Pt (space group Fm-3m), free-standing 1.13 nm thick (111) film, 5 atomic layers, with 7.5 F atoms/nm² adsorbed in an ordered layer on the top face, 300 K, current along [10-1]
functional: PBEsol + non-self-consistent spin-orbit coupling
remark: not checked against measurements
ballistic conductance per unit width at E − E_F = -0.2 eV: 18.8 G₀/nm
ballistic conductance per unit width at E − E_F = -0.1 eV: 19.8 G₀/nm
ballistic conductance per unit width at E − E_F = +0.1 eV: 15.5 G₀/nm
ballistic conductance per unit width at E − E_F = +0.2 eV: 13.8 G₀/nm

TaSi₂ (space group P6₂22, #180), freestanding 0.37-nm-thick (101̄0)-oriented thin film, 5 atomic layers, symmetric Si termination, as-cut d_12 = 0.66 Å to the subsurface Si layer, T = 300 K, I ∥ [0001]
functional: PBEsol on rescaled r2SCAN geometries
remark: not checked against measurements
Sharvin conductance per unit width: 2.13 G₀/nm
ballistic conductance per unit area: 0.450 ×10¹⁵ S/m²
ballistic conductance per unit area relative to bulk: 1.31
conductivity normalised by its bulk value at the same constant τ: 1.30